- Ta5MoIr6 (Cm), near pair: HSE12+SOC average DOS within approximately ±0.4 eV of the Fermi level 0.515 states/eV per atom
- Ba2NiO4 (I4/mmm): r²SCAN unit cell dimension a 3.945 Å, lattice parameter c 13.04 Å
- Fe5Ni7 (C2/m), (100) surface, 10.5 Å film: EAM (force field) surface energy 1.73 J m-2
- Mg12CSe11 (R3), dopants on mutually distant sites: PBEsol net spin magnetisation per cell 4 μB, largest atomic spin magnetic moment 1.106 μB
- In2AlP3 (P3m1), substitutional magnesium impurity at the indium site (site 3 of 4), 1 out of 16: HSE06 theoretical largest spacing between adjacent energy levels near the Fermi level 1.903 eV, theoretical E_LUMO − E_HOMO 0.000 eV
- Pt3NiAl5 (P3m1), substitutional iron impurity at the aluminum site (site 4 of 5), 1 out of 20: MS-PBEl (remark: doubtful: it includes the strain energy of another functional's geometry) substitution energy E_sub 1.91 eV
- CaF2-type UN2, (111) face, 18.1 Å thick: HSE06 theoretical band gap 1.55 eV
- CaAg2Ga (R-3m), (10-10) surface, 3.9 Å film: r²SCAN average DOS within approximately ±0.2 eV of the Fermi level 0.444 states/eV per atom